Calculated properties

[HISS] corundum (aluminum oxide), Mo_Al center, net spin moment: 0 μB for charge -3, 1 μB for charge -4, metastable defect configuration for charge -3 (remark: a lower electronic state was found; an unsure charge correction; such values missed their lab check): FWHM at 0 K of the luminescence from electron capture by a centre of charge -3 = 0.71 eV, emission FWHM at 0 K for hole capture in charge state -4 = 0.70 eV
[HSE06] hafnon (hafnium orthosilicate), Ge_Hf center, total spin moment of 0 μB in the 0 charge state and 1 μB in the -1 charge state (remark: one charge is never the lowest (negative U); such values missed their lab check): FWHM at 0 K of the luminescence from electron capture by a centre of charge 0 = 0.69 eV, emission FWHM at 0 K for hole capture in charge state -1 = 0.58 eV
[r2SCAN] wurtzite AlN in P63mc, Al on N's site, net spin 1 μB at charge -1 and 0 μB at charge -2 (remark: such values missed their lab check): emission FWHM at 0 K for hole capture in charge state -2 = 0.48 eV
[HSE06] zincblende SiGe in F-43m, P_Ge-V_Si associate, ordered alloy, total magnetic moment 1 μB for q = 0 and 2 μB for q = -1 (remark: the spin is unsure; such values missed their lab check): FWHM at 0 K of the luminescence from electron capture by a centre of charge 0 = 0.09 eV, emission FWHM at 0 K for hole capture in charge state -1 = 0.07 eV
[HSE06] diamond cubic silicon in Fd-3m, As_Si-Siᵢ associate, net spin moment: 1 μB for charge +2, 0 μB for charge +1, metastable defect configuration for charge +1 (remark: one charge is never the lowest (negative U); it has rearranged away from the named sites; the pair isn't bound at some charges; such values missed their lab check): FWHM at 0 K of the luminescence from electron capture by a centre of charge +2 = 0.12 eV
[DD-r2SCAN] rutile titania in P4₂/mnm, Hᵢ center, total spin moment of 0 μB in the +1 charge state and 1 μB in the 0 charge state (remark: depends on the cell's size; the host also self-traps holes; such values missed their lab check): emission FWHM at 0 K for hole capture in charge state 0 = 0.50 eV
[HISS] wurtzite GaN in P63mc, Li on Ga's site next to Mg on Ga's site, net spin 2 μB at charge +1 and 1 μB at charge 0 (remark: the same atoms are lower as another defect; such values missed their lab check): FWHM at 0 K of the luminescence from electron capture by a centre of charge +1 = 0.54 eV
[HISS] tetragonal germania, Fe_Ge center, total spin moment of 3 μB in the +1 charge state and 2 μB in the 0 charge state (remark: such values missed their lab check): FWHM at 0 K of the luminescence from electron capture by a centre of charge +1 = 0.53 eV